Experiment gives Cs2SnP2Se6 (P21/c) a band gap of 2.06 eV (monoclinic).
Task: estimate the B3LYP result for Cs2SnP2Se6 (P21/c) (after r2SCAN+rVV10 structural relaxation) (remark: it relaxed far from the starting structure).
Answer: calculated direct band gap 3.10 eV